{"compound": "α-gallium mononitride", "system": "complex formed by beryllium at an interstitial site and a substitutional arsenic impurity at the nitrogen site", "method": "HSE06", "remark": "shallow levels aren't counted", "highest charge state in which the defect is stable [e]": 2}
{"compound": "cubic yttrium sesquioxide", "space_group": "#206", "system": "complex formed by a substitutional silicon impurity at the yttrium site and a substitutional calcium impurity at the yttrium site", "method": "HSE06", "remark": "the host may rearrange around Ca_Y–Si_Y(+2); shallow levels aren't counted", "highest charge state in which the defect is stable [e]": 2}
{"compound": "α-quartz silicon(IV) oxide", "space_group": "#154", "system": "complex formed by lithium at an interstitial site and a substitutional carbon impurity at the silicon site", "method": "HSE06", "remark": "C_Si–Li_i can rearrange into a lower defect; shallow levels aren't counted", "highest charge state in which the defect is stable [e]": 1, "lowest stable charge state [e]": -1}
{"compound": "rock-salt magnesium monoxide", "system": "complex formed by an oxygen monovacancy and a substitutional boron impurity at the magnesium site", "method": "HSE06", "remark": "B_Mg–v_O can rearrange into a lower defect; shallow levels aren't counted", "highest charge state in which the defect is stable [e]": 3, "lowest stable charge state [e]": -1}
{"compound": "monoclinic zirconium(IV) oxide", "space_group": "#14", "system": "complex formed by fluorine at an interstitial site and a substitutional titanium impurity at the zirconium site", "method": "HSE06", "remark": "Ti_Zr–F_i(+1) can rearrange into a lower defect; Ti_Zr–F_i(+1) is lower with its parts further apart; the host may rearrange around Ti_Zr–F_i(+1); a lower state of Ti_Zr–F_i(+1) may be missing; Ti_Zr–F_i can rearrange into a lower defect; shallow levels aren't counted", "highest charge state in which the defect is stable [e]": 1}
{"compound": "hafnon (hafnium(IV) silicate)", "system": "complex formed by a silicon-on-hafnium antisite defect and a substitutional nitrogen impurity at the oxygen site", "method": "HSE06", "remark": "N_O–Si_Hf(+5) may not be converged; shallow levels aren't counted", "highest charge state in which the defect is stable [e]": 5}
{"compound": "4H-SiC", "space_group": "P63mc", "system": "B on C's site next to P on C's site", "method": "HSE06", "remark": "shallow levels aren't counted", "highest charge state in which the defect is stable [e]": 1, "lowest stable charge state [e]": 0}
{"compound": "cubic gallium monoarsenide", "system": "complex formed by a substitutional silicon impurity at the arsenic site and a substitutional silicon impurity at the arsenic site", "method": "HSE06", "remark": "shallow levels aren't counted", "highest charge state in which the defect is stable [e]": 0, "lowest stable charge state [e]": -2}
{"compound": "o-hafnium(IV) oxide", "space_group": "#29", "system": "complex formed by a substitutional strontium impurity at the hafnium site and a substitutional aluminum impurity at the hafnium site", "method": "HSE06", "remark": "the host may rearrange around Al_Hf–Sr_Hf(+3); shallow levels aren't counted", "highest charge state in which the defect is stable [e]": 3}
{"compound": "indium gallium zinc oxide", "space_group": "#10", "system": "complex formed by a gallium monovacancy and a substitutional silicon impurity at the gallium site, alloy in an ordered configuration", "method": "HSE06", "remark": "the host may rearrange around Si_Ga–v_Ga(+1); Si_Ga–v_Ga can rearrange into a lower defect; shallow levels aren't counted", "highest charge state in which the defect is stable [e]": 1}
{"compound": "sapphire (aluminum(III) oxide)", "system": "complex formed by a substitutional fluorine impurity at the oxygen site and a substitutional calcium impurity at the aluminum site", "method": "HSE06", "remark": "shallow levels aren't counted", "highest charge state in which the defect is stable [e]": 2, "lowest stable charge state [e]": -2}
{"compound": "diamond cubic Si", "space_group": "Fd-3m", "system": "Ag on Si's site next to interstitial H", "method": "HSE06", "remark": "shallow levels aren't counted", "highest charge state in which the defect is stable [e]": 1, "lowest stable charge state [e]": -1}
{"compound": "monoclinic gallium sesquioxide", "system": "complex formed by an oxygen monovacancy and a gallium monovacancy", "method": "HSE06", "remark": "a lower state of v_Ga–v_O(+2) may be missing; v_Ga–v_O can rearrange into a lower defect; shallow levels aren't counted", "highest charge state in which the defect is stable [e]": 2}
{"compound": "alpha-quartz germanium(IV) oxide", "system": "complex formed by a substitutional fluorine impurity at the oxygen site and a substitutional aluminum impurity at the germanium site", "method": "HSE06", "remark": "shallow levels aren't counted", "highest charge state in which the defect is stable [e]": 1}
{"compound": "beta-trisilicon tetranitride", "system": "complex formed by a substitutional magnesium impurity at the silicon site and a substitutional carbon impurity at the silicon site", "method": "HSE06", "remark": "the host may rearrange around C_Si–Mg_Si(+1); shallow levels aren't counted", "highest charge state in which the defect is stable [e]": 1}
{"compound": "zinc-blende indium monophosphide", "system": "complex formed by a phosphorus monovacancy and a substitutional magnesium impurity at the indium site", "method": "HSE06", "remark": "shallow levels aren't counted", "highest charge state in which the defect is stable [e]": 2, "lowest stable charge state [e]": 0}
{"compound": "wurtzite aluminium nitride", "space_group": "#186", "system": "complex formed by an aluminum monovacancy and a substitutional hafnium impurity at the aluminum site", "method": "HSE06", "remark": "shallow levels aren't counted", "highest charge state in which the defect is stable [e]": 2, "lowest stable charge state [e]": -2}
{"compound": "h-boron nitride", "system": "complex formed by a nitrogen monovacancy and a boron monovacancy", "method": "HSE06", "remark": "the host may rearrange around v_B–v_N(+2); shallow levels aren't counted", "highest charge state in which the defect is stable [e]": 2}
{"compound": "wurtzite ZnO", "space_group": "P63mc", "system": "Cu on Zn's site next to interstitial Li", "method": "HSE06", "remark": "shallow levels aren't counted", "highest charge state in which the defect is stable [e]": 1, "lowest stable charge state [e]": 0}
{"compound": "anatase TiO2", "space_group": "I41/amd", "system": "Al on Ti's site next to Y on Ti's site", "method": "HSE06", "remark": "the host may rearrange around Al_Ti–Y_Ti(+1); a lower state of Al_Ti–Y_Ti(+1) may be missing; shallow levels aren't counted", "highest charge state in which the defect is stable [e]": 1}
{"compound": "c-diindium trioxide", "system": "complex formed by an oxygen monovacancy and a substitutional hafnium impurity at the indium site", "method": "HSE06", "remark": "shallow levels aren't counted", "highest charge state in which the defect is stable [e]": 3, "lowest stable charge state [e]": 1}